Within HSE06 with spin-orbit coupling, BiTeI (space group P3m1) is found to have an αR (VBM, HSE06) of 3.08 eV Å, an overall single-axis fraction of the CBM spin texture (HSE06) of 50 %, an Eg^dir − Eg (HSE06+SOC) of 0.01 eV, an overall proportion of VBM spin polarization along one axis from HSE06 of 50 % and a HSE06 VBM valley splitting of 0.000 meV.
Within HSE06 with spin-orbit coupling, PbZnGeO₄ (space group Cc) is found to have an αR (VBM, HSE06) of 0.11 eV Å, an overall single-axis fraction of the CBM spin texture (HSE06) of 99 %, an Eg^dir − Eg (HSE06+SOC) of 0.04 eV, an overall proportion of VBM spin polarization along one axis from HSE06 of 63 % and a HSE06 VBM valley splitting of 0.000 meV.